Ti4TcPtB2 (I4/mcm) by r2SCAN => volume 13 Å3/atom
CsCo2As2 (I4/mmm) by r2SCAN => volume 21 Å3/atom